Ca₂Ni₃PdSn₄ (P4̄m2, no. 115) | r2SCAN meta-GGA | free-carrier plasma energy without interband screening: 4.79 eV | minimum unscreened plasma energy over polarizations: 3.74 eV | energy of the lowest plasmon mode: 13.68 eV | localized surface plasmon resonance quality factor −ε1/ε2 at 633 nm: 0.70 | solar absorptivity of the opaque material: 36 % | daylight transmittance of a 10 nm film: 41 %
PdPt₄Sb₂ (P4/mmm, no. 123) | r2SCAN meta-GGA | free-carrier plasma energy without interband screening: 5.06 eV | minimum unscreened plasma energy over polarizations: 4.76 eV | energy of the lowest plasmon mode: 14.69 eV | solar absorptivity of the opaque material: 39 % | daylight transmittance of a 10 nm film: 17 % | width of the energy range where the principal components of Re ε differ in sign: 0.00 eV
Sc₃ZrAu₄ (R3̄m, no. 166) | r2SCAN meta-GGA | free-carrier plasma energy without interband screening: 4.39 eV | minimum unscreened plasma energy over polarizations: 4.29 eV | energy of the lowest plasmon mode: 12.07 eV | localized surface plasmon resonance quality factor −ε1/ε2 at 633 nm: 0.52 | solar absorptivity of the opaque material: 42 % | daylight transmittance of a 10 nm film: 56 %
Sr₄Pd₄Si (P4₂/n, no. 86) | r2SCAN meta-GGA | free-carrier plasma energy without interband screening: 2.51 eV | minimum unscreened plasma energy over polarizations: 2.42 eV | localized surface plasmon resonance quality factor −ε1/ε2 at 633 nm: 0.41 | solar absorptivity of the opaque material: 43 % | daylight transmittance of a 10 nm film: 42 % | width of the energy range where the principal components of Re ε differ in sign: 0.00 eV
LaIrPdSi2 (I-4m2) | r2SCAN meta-GGA | free-carrier plasma energy without interband screening: 3.79 eV | energy of the lowest plasmon mode: 16.03 eV | solar absorptivity of the opaque material: 44 % | daylight transmittance of a 10 nm film: 33 % | width of the energy range where the principal components of Re ε differ in sign: 0.00 eV | average interband contribution to Im(ε) in the 800–2500 nm range: 34
Ca₂PtCu₂ (Immm, no. 71) | r2SCAN meta-GGA | free-carrier plasma energy without interband screening: 5.09 eV | minimum unscreened plasma energy over polarizations: 4.04 eV | energy of the lowest plasmon mode: 8.72 eV | localized surface plasmon resonance quality factor −ε1/ε2 at 633 nm: 0.51 | solar absorptivity of the opaque material: 42 % | daylight transmittance of a 10 nm film: 44 %
ScZnGaSi (Pmmm) | r2SCAN meta-GGA | free-carrier plasma energy without interband screening: 6.80 eV | minimum unscreened plasma energy over polarizations: 6.61 eV | energy of the lowest plasmon mode: 15.42 eV | localized surface plasmon resonance quality factor −ε1/ε2 at 633 nm: 0.12 | solar absorptivity of the opaque material: 34 % | daylight transmittance of a 10 nm film: 13 %
Ti₅WSn₂ (I4/mmm, no. 139) | r2SCAN meta-GGA | free-carrier plasma energy without interband screening: 3.13 eV | energy of the lowest plasmon mode: 17.55 eV | solar absorptivity of the opaque material: 46 % | daylight transmittance of a 10 nm film: 21 % | width of the energy range where the principal components of Re ε differ in sign: 0.00 eV | average interband contribution to Im(ε) in the 800–2500 nm range: 33
TiRhIrPt (Pmmm) | r2SCAN meta-GGA | free-carrier plasma energy without interband screening: 5.38 eV | minimum unscreened plasma energy over polarizations: 5.12 eV | energy of the lowest plasmon mode: 12.05 eV | solar absorptivity of the opaque material: 37 % | daylight transmittance of a 10 nm film: 8 % | width of the energy range where the principal components of Re ε differ in sign: 0.00 eV
Y₄PdIn₃ (P4/mmm, no. 123) | r2SCAN meta-GGA | free-carrier plasma energy without interband screening: 3.70 eV | minimum unscreened plasma energy over polarizations: 2.83 eV | energy of the lowest plasmon mode: 12.02 eV | solar absorptivity of the opaque material: 43 % | daylight transmittance of a 10 nm film: 24 % | width of the energy range where the principal components of Re ε differ in sign: 0.00 eV
Mg₈RuIr₂ (Immm, no. 71) | r2SCAN meta-GGA | free-carrier plasma energy without interband screening: 3.68 eV | minimum unscreened plasma energy over polarizations: 2.92 eV | energy of the lowest plasmon mode: 13.18 eV | localized surface plasmon resonance quality factor −ε1/ε2 at 633 nm: 0.07 | solar absorptivity of the opaque material: 41 % | daylight transmittance of a 10 nm film: 22 %
BaMg₃Pt₂ (C2/m, no. 12) | r2SCAN meta-GGA | free-carrier plasma energy without interband screening: 3.09 eV | minimum unscreened plasma energy over polarizations: 2.36 eV | energy of the lowest plasmon mode: 8.24 eV | localized surface plasmon resonance quality factor −ε1/ε2 at 633 nm: 0.69 | solar absorptivity of the opaque material: 36 % | daylight transmittance of a 10 nm film: 35 %